First-principles data

the (010) IrO₄W surface [Cmmm, orthorhombic] (13.3 Å slab) was studied in LDA, where its mean nearest-neighbor separation equals 1.947 Å, its distance between the top and bottom atomic planes of the slab equals 12.43 Å and its minimum atomic pair distance r_min equals 1.900 Å.
Within r2SCAN, the (110) zinc-blende GaSb surface (8.6 Å slab) is found to have a mean nearest-neighbor separation of 2.644 Å, a distance between the top and bottom atomic planes of the slab of 7.094 Å and a minimum atomic pair distance r_min of 2.631 Å.
Within PBE, the (110) HfN₃Ti₂ surface [I4/mmm, tetragonal] (8.7 Å slab) is found to have a mean nearest-neighbor separation of 2.079 Å, a distance between the top and bottom atomic planes of the slab of 6.724 Å and a minimum atomic pair distance r_min of 2.018 Å.
Within PBEsol, the (010) MoW₂ surface [Fmmm, orthorhombic] (4.5 Å slab) is found to have a mean nearest-neighbor separation of 2.570 Å, a distance between the top and bottom atomic planes of the slab of 2.041 Å and a minimum atomic pair distance r_min of 2.557 Å.
Within PBE, the (100) surface of BiSbSe3 [Pnma] (5.8 Å film) is found to have a mean nearest-neighbor separation of 2.706 Å, a distance between the top and bottom atomic planes of the slab of 5.430 Å and a minimum atomic pair distance r_min of 2.579 Å.
the (0001) 4H-Ag surface [P6₃/mmc, hexagonal] (7.3 Å slab) was studied in PBE, where its mean nearest-neighbor separation equals 2.917 Å, its distance between the top and bottom atomic planes of the slab equals 4.787 Å and its minimum atomic pair distance r_min equals 2.917 Å.
the (101̄0) wurtzite InSb surface [P6₃mc, hexagonal] (15.7 Å slab) was studied in LDA, where its mean nearest-neighbor separation equals 2.777 Å, its distance between the top and bottom atomic planes of the slab equals 13.75 Å and its minimum atomic pair distance r_min equals 2.725 Å.
An ultrathin sheet of Ga₂InSe₃ was studied in PBEsol, where its mean nearest-neighbor separation equals 2.487 Å, its vertical distance between the top and bottom atoms equals 5.444 Å, its lattice constant a equals 3.820 Å, its unit cell dimension b equals 22.97 Å, its average nearest-neighbor distance around Ga (CN = 4) equals 2.492 Å and its average nearest-neighbor distance around In (CN = 4) equals 2.623 Å.
Within PBE, the (010) surface of HfTiS4 [Pc] (11.9 Å film) is found to have a mean nearest-neighbor separation of 2.403 Å, a distance between the top and bottom atomic planes of the slab of 11.05 Å and a minimum atomic pair distance r_min of 2.256 Å.
the (010) HfPdSi surface [Pnma, orthorhombic] (7.7 Å slab) was studied in PBEsol, where its mean nearest-neighbor separation equals 2.518 Å, its distance between the top and bottom atomic planes of the slab equals 6.040 Å and its minimum atomic pair distance r_min equals 2.389 Å.
Within PBE, the (101̄0) In₅Mg surface [P6̄2m, hexagonal] (20.2 Å slab) is found to have a mean nearest-neighbor separation of 3.233 Å, a distance between the top and bottom atomic planes of the slab of 18.33 Å and a minimum atomic pair distance r_min of 3.182 Å.
Within r2SCAN, the (100) surface of HfSnO4 [C2/m] (5.3 Å film) is found to have a mean nearest-neighbor separation of 2.040 Å, a distance between the top and bottom atomic planes of the slab of 3.560 Å and a minimum atomic pair distance r_min of 2.023 Å.
the (112̄0) ordered Sn₀.₅Ge₀.₅ surface [P6₃/mmc, hexagonal] (8.2 Å slab) was studied in PBE, where its mean nearest-neighbor separation equals 2.828 Å, its distance between the top and bottom atomic planes of the slab equals 6.640 Å and its minimum atomic pair distance r_min equals 2.795 Å.
the (100) Se₅Te surface [C2, monoclinic] (21.0 Å slab) was studied in PBEsol, where its mean nearest-neighbor separation equals 2.461 Å, its distance between the top and bottom atomic planes of the slab equals 19.57 Å and its minimum atomic pair distance r_min equals 2.325 Å.
An ultrathin sheet of SeTeZr [R3m, rhombohedral] (layer number N = 1) was studied in PBE+D3(BJ), where its mean nearest-neighbor separation equals 2.770 Å, its vertical distance between the top and bottom atoms equals 3.552 Å and its lattice constant a equals 3.767 Å.
the (001) CoFeNi surface [P2/m, monoclinic] (12.2 Å slab) was studied in PBE, where its mean nearest-neighbor separation equals 2.438 Å, its distance between the top and bottom atomic planes of the slab equals 10.17 Å and its minimum atomic pair distance r_min equals 2.417 Å.
the (010) Hf₂In₂O₇ surface [C2/m, monoclinic] (4.5 Å slab) was studied in PBEsol, where its mean nearest-neighbor separation equals 1.979 Å, its distance between the top and bottom atomic planes of the slab equals 3.334 Å and its minimum atomic pair distance r_min equals 1.943 Å.
Within PBEsol, the (010) ordered AlP₀.₄As₀.₆ surface [Cm, monoclinic] (4.0 Å slab) is found to have a mean nearest-neighbor separation of 2.339 Å, a distance between the top and bottom atomic planes of the slab of 2.599 Å and a minimum atomic pair distance r_min of 2.297 Å.
Within PBE, the (112̄0) AgBr₂Cu surface [P3m1, trigonal] (8.3 Å slab) is found to have a mean nearest-neighbor separation of 2.463 Å, a distance between the top and bottom atomic planes of the slab of 6.912 Å and a minimum atomic pair distance r_min of 2.385 Å.
Within PBE+D3(BJ), an ultrathin sheet of As₂Se₃ [P2₁/c, monoclinic] (thickness of 2 layers) is found to have a mean nearest-neighbor separation of 2.425 Å, a vertical distance between the top and bottom atoms of 8.048 Å and an avg. interlayer spacing of 4.885 Å.
Within PBE+D3(BJ), an ultrathin sheet of ordered InTe₀.₂₅Se₀.₆₂₅S₀.₁₂₅ [Pm, monoclinic] (layer number N = 1) is found to have a mean nearest-neighbor separation of 2.665 Å, a vertical distance between the top and bottom atoms of 5.748 Å, a lattice constant a of 4.090 Å and a unit cell dimension b of 14.09 Å.
the (0001) Mo₃Te₃Tl surface [P6₃/m, hexagonal] (6.8 Å slab) was studied in PBEsol, where its mean nearest-neighbor separation equals 2.761 Å, its distance between the top and bottom atomic planes of the slab equals 4.735 Å and its minimum atomic pair distance r_min equals 2.443 Å.
the (100) BaGeLi₂S₄ surface [I4̄2m, tetragonal] (6.7 Å slab) was studied in r2SCAN, where its mean nearest-neighbor separation equals 2.376 Å, its distance between the top and bottom atomic planes of the slab equals 6.042 Å and its minimum atomic pair distance r_min equals 2.188 Å.
the (110) chalcopyrite AgGaS₂ surface (4.1 Å slab) was studied in PBE, where its mean nearest-neighbor separation equals 2.286 Å, its distance between the top and bottom atomic planes of the slab equals 3.134 Å and its minimum atomic pair distance r_min equals 2.221 Å.